GGA-PBEsol predicts that Ba2In2O5 [P21/c] (remark: doubtful) has a directionally averaged hole effective mass (harmonic mean) of 2.392 mₑ.

mBEEF predicts that tetragonal ordered CdSn0.5Ge0.5P2 [I-4, no. 82] has a cell volume per atom of 24.0 Å³/atom.

GGA-PBEsol predicts that tetragonal Zr2AgGa intermetallic [P4/mmm, no. 123] has a resistivity ρ at 300 K of 26.9 μΩ cm.

GLLB-SC gives Ge5SiN8 [R-3m] (remark: doubtful) a directionally averaged hole effective mass (harmonic mean) of 1.105 mₑ.

rMS-RPBEl predicts that MgHfZn4 [P6/mmm] has a DOS near EF (about ±0.2 eV) of 0.292 states/eV per atom.

GGA-PBEsol gives tetragonal Cd5OS4 [I-4m2, no. 119] (remark: doubtful) an εs of 11.1.

GGA-PBEsol predicts that C15 Cr2Ti (uniaxial strain ε = +1% along [111]) (remark: without LO-TO splitting) has a maximum zone-center phonon frequency (no LO-TO splitting) of 422 cm-1.

HSE gives monoclinic Ca3Al2As4 (calcium aluminum arsenide) [C2/c, no. 15] ((010) plane strained biaxially by -1.2%) a longest Ca bond length in the first coordination shell of 3.737 Å and a lattice strain Δd/d0 of the (010) planes of 0.571 %.

GGA-PBEsol gives orthorhombic SnSrLi2Te2Se2 [Fmm2, no. 42] a length of lattice vector a of 9.872 Å, a b of 10.63 Å, a cell length c of 8.303 Å, a density ρ of 4.826 g/cc and an average distance from each atom to its closest neighbor of 2.715 Å.

GGA-PBEsol gives hexagonal AlAgZn intermetallic [P-6m2, no. 187] a lowest Γ-point phonon frequency excluding acoustic modes (imaginary reported as negative) of -36.69 cm-1.

GGA-PBEsol gives tetragonal CoIrAg intermetallic [I4mm, no. 107] a net magnetic moment μ of 0.56 μB per atom.

GGA-PBEsol gives monoclinic Ag3In2GaO6 (silver indium gallium oxide) [C2/m, no. 12] (remark: doubtful) a directionally averaged hole effective mass (harmonic mean) of 0.797 mₑ.